Computed values

4H-SiC, Cd_Si center, 4H polytype, charge 0, spin 1, on the hexagonal site of Si, about Cs symmetry, nucleus: Si with 4 C at 1.86 to 1.89 Å, 1.86 Å from the atom with the most spin; r²SCAN on HSE06 geometries (remark: the isotropic part lacks core polarization); Fermi-contact hyperfine coupling a for silicon-29: 9.80 MHz; axial component b of the ²⁹Si hyperfine tensor (A∥ = a + 2b): -0.54 MHz